Simulation summary

Within DFT-r2SCAN, TiRuIrGa (space group F-43m) (at 300 K) is found to have a Λ_median of heat-carrying phonons of 44 nm, a median velocity of the phonons responsible for heat conduction of 2.7 km/s and a median lifetime of heat-carrying phonons of 16 ps.

LiRuSn4 (space group I4/mcm, No. 140) was studied in DFT-r2SCAN, where its Drude plasma frequency in the a direction equals 3.0 eV and its ħω_p,c equals 4.8 eV.

Within r²SCAN+rVV10 and r²SCAN, Ba2TmInSe5 (space group Cmc21, No. 36) (remark: signs depend on the cell's orientation) is found to have a piezoelectric coefficient e15 of 0.04 C/m2, a piezoelectric coefficient e24 of 0.12 C/m2, a piezoelectric coefficient e31 of 0.01 C/m2, a piezoelectric coefficient e32 of 0.26 C/m2 and a piezoelectric coefficient e33 of 0.09 C/m2.

Within r²SCAN+rVV10, AgCuCdSiTe4 (space group I-4, No. 82) (remark: without LO-TO splitting) is found to have a highest phonon wavenumber at q = 0 (without LO–TO splitting) of 350 cm-1.

Within DFT-r2SCAN, Sr2CaTeO6 (space group R-3, No. 148) is found to have a Sr phonon band center of 121 cm-1, a Ca phonon band center of 269 cm-1, a Te phonon band center of 266 cm-1 and an O phonon band center of 411 cm-1.

Within DFT-r2SCAN, Ca3AsN (space group Pm-3m, No. 221) is found to have an effective longitudinal optical phonon frequency of 37 meV.

Within r²SCAN+rVV10, Ba2LaInS5 (space group Cmc21, No. 36) (at 300 kelvin) is found to have a frequency ω at which the normalized cumulative κL reaches 50% of 47 cm-1 and a frequency ω at which the normalized cumulative κL reaches 90% of 111 cm-1.

Within DFT-r2SCAN, K3Nb(O2)4 (space group I-42m, No. 121) is found to have a static dielectric constant ε0 of 10.

Sr2BiAlS5 (space group Cmc21, No. 36) (at 300 kelvin) was studied in DFT-r2SCAN, where its median group speed of heat-carrying modes in the direction of poorest heat conduction equals 1.7 km/s and its median relaxation time of heat-carrying phonons along the lowest-κ direction equals 18 ps.

Within DFT-r2SCAN, La3Ga5SiO14 (space group P3, No. 143) is found to have a high-frequency edge of the phonon DOS of 989 cm-1, a maximum longitudinal phonon frequency at the Gamma point of 983 cm-1, an average phonon frequency ⟨ω⟩ of 366 cm-1, a Debye characteristic temperature from the first moment of the phonon spectrum of 701 K, a largest frequency gap in the phonon band structure of 99 cm-1 and a vibrational energy at 0 K of 68.0 meV per atom.

Within DFT-r2SCAN, SrRuOsO6 (space group P312, No. 149) (at 300 kelvin) is found to have a cubic anharmonicity of the forces at classical thermal amplitudes as a percentage of the harmonic term of 17, a 100 × τ_4ph⁻¹/τ_total⁻¹ for heat-carrying modes of 5 and a Wigner coherence term as a percentage of total κL of 3.

Within r²SCAN and r²SCAN+rVV10, Ba5P2OS (space group Cmc21) is found to have an electronic part of the relative permittivity (εel) of 6.64, a vibrational part of the static dielectric constant of 16.4, a refractive index of 2.58, a refractive index anisotropy (Δn) of 0.080, a reflectance in the transparent region below the gap of 0.194 and a high-frequency polarizability α∞ of 43.8 Å³ per formula unit.